* amorphous In-Ga-Zn oxide (In:Ga:Zn = 1:3:2), O atom (bonded to 2 Ga and 1 Zn; 3.43 Å from the defect) at an O vacancy holding one H (charge -1; as H on metal; the missing O was bonded to 2 In, 1 Ga and 1 Zn; nearest metals Ga at 2.1 Å, In at 2.2 Å, Zn at 2.2 Å, In at 2.4 Å and Zn at 3.2 Å): DFT (r2SCAN) (remark: such values missed their lab check; a learned potential made the glass; it may ionize in a larger cell; metals trap two of the electrons, and in HSE06 such forms are almost never as stable as charge +1; the sign means little, as η is near 1) C_Q(¹⁷O) 2.99 MHz, EFG asymmetry parameter η 0.97